Calculated properties

With DFT (r2SCAN), we obtain for Ti₃RbN₄ (P2₁/m) a formation energy of -1.50 eV per atom.